Simulation summary

crystal & space group & functional & remark & E_form [eV per atom] & expt. \\
\hline
hexagonal CaScAu & #189 & r2SCAN meta-GGA & - & -0.41 & - \\
orthorhombic Y3Co3In & #63 & HSE06 hybrid DFT & doubtful: it relaxed to a cell whose proportions differ from the given one's by over 8% & -0.28 & - \\
orthorhombic LaPtAlGe & #63 & r2SCAN meta-GGA & - & -1.15 & - \\
rhombohedral Rh2CoAgAl4 & #166 & PET-OMat-S (machine-learned potential) & - & -0.64 & - \\
orthorhombic WNi3 & #59 & DFT (PBEsol) & - & -0.14 & - \\
trigonal Co2AgCu2In & #156 & DFT (PBEsol) & - & 0.26 & - \\
tetragonal Ta3Nb3In2 & #107 & r2SCAN+SOC & - & -0.05 & - \\
orthorhombic CoPtNi4Si6 & #25 & SevenNet-l3i5 (machine-learned potential) & - & -0.50 & - \\
orthorhombic HfVNi4 & #59 & vdW-DF-cx & doubtful: it includes the strain energy of another functional's geometry & -0.33 & - \\
rhombohedral K3AlF6 & #148 & PBEsol+D3(BJ) & - & -3.36 & K3AlF6 (I41/a): formation enthalpy -795 kcal/mol (298 K) \\
monoclinic Nb3VAu2 & #12 & r2SCAN+rVV10 & - & -0.11 & - \\
orthorhombic In5Bi3S3 & #25 & r2SCAN meta-GGA & - & -0.29 & - \\
triclinic K3Ag2AuAs2 & #1 & r2SCAN meta-GGA & - & -0.50 & - \\
tetragonal CoAu2Ni2 & #107 & MS-PBEl & doubtful: it includes the strain energy of another functional's geometry & 0.09 & - \\
rhombohedral Pt3Al4 & #166 & MS-PBEl & - & -1.03 & - \\
rhombohedral TiPt2S3Se3 & #146 & MACE-MPA-0 (machine-learned potential) & doubtful: it includes the strain energy of another functional's geometry & -0.56 & - \\